Simulation summary

Cr2CaF10 in C2; r2SCAN+U; E_above_hull 12 meV/atom; mass density 2.89 g/cm3
Mg3Si2O9H4 in P31m; r2SCAN+rVV10; E_above_hull 0.0 meV/atom; cohesive energy 5.24 eV atom⁻¹; mass density 2.62 g/cm3; vs expt.: density 2.53 g/cm³ (lizardite)
AlPrH6 in R-3m; r²SCAN (remark: 4f levels left out); E_above_hull 0.0 meV/atom; mass density 3.83 g/cm3
ZnCaSrP2 in Cmc2_1; r²SCAN; E_above_hull 0.0 meV/atom; cohesive energy 3.59 eV atom⁻¹; mass density 3.63 g/cm3